Calculated properties

## gaseous AsO2Br, name: bromodioxoarsenic
G0W0@ωB97X-D3(BJ)//ωB97X-D3(BJ) results
remark: not checked against measurements
negative of the energy of occupied level 10 relative to vacuum, counted from the highest, degenerate levels grouped: 26.1 eV
negative of the energy of occupied level 11 relative to vacuum, counted from the highest, degenerate levels grouped: 29.9 eV
negative of the energy of occupied level 12 relative to vacuum, counted from the highest, degenerate levels grouped: 31.3 eV

## gaseous disilazane
G0W0@ωB97X-D3(BJ)//ωB97X-D3(BJ) results
remark: not checked against measurements
negative of the energy of occupied level 10 relative to vacuum, counted from the highest, degenerate levels grouped: 26.7 eV